Simulation summary

Compound, Space group, Theory, Result
Pu2O2(CN2), P-3m1, HSE06, theoretical minimum direct band gap 2.97 eV
Bi6PtPd, R-3, r²SCAN+rVV10, imaginary part of the interband dielectric function at 3 eV 12; imaginary part of the interband dielectric function at 5 eV 4.3